Simulation summary

Formula & System & Method & Remark & Energy difference ΔE from the AbC AbC configuration [meV per unit cell] & Interlayer distance between facing atomic planes [Å] \\
\hline
monolayer HfSSe on monolayer ZrS$_{2}$, Se-Hf-S from the bottom, in AbC BcA stacking & atomic planes listed from the bottom, A/B/C for anions, layers strained to share one in-plane unit cell & optB86b-vdW & not checked against measurements; sensitive to the choice of valence shells & 28.84 & 3.132 \\